MACE-MPA-0 (machine-learned potential) run on Fe2IrPd in P4/mmm (remark: not the ground state) finished: bulk modulus = 167 GPa
EAM (force field) run on Fe2PtNi in I4/mmm, #139 finished: bulk modulus = 173 GPa
DFT-PBE run on MgGeN2 in P3m1, #156 finished: bulk modulus = 127 GPa
DFT-r2SCAN run on RuAsSb in Pmn21 finished: bulk modulus = 143 GPa
MACE-MPA-0 (machine-learned potential) run on Nb3WSi8 in Immm, #71 finished: bulk modulus = 201 GPa
MEAM (force field) run on NiFe2Co in I4/mmm, #139 (remark: doubtful: it relaxed to a cell whose proportions differ from the given one's by over 8%) finished: bulk modulus = 199 GPa
DFT-r2SCAN run on CaC2-type BaO2 finished: bulk modulus = 77 GPa; vs experiment: bulk modulus = 105 GPa
MACE-MPA-0+D3(BJ) (machine-learned potential) run on La2Si2O7 in Fd-3m finished: bulk modulus = 207 GPa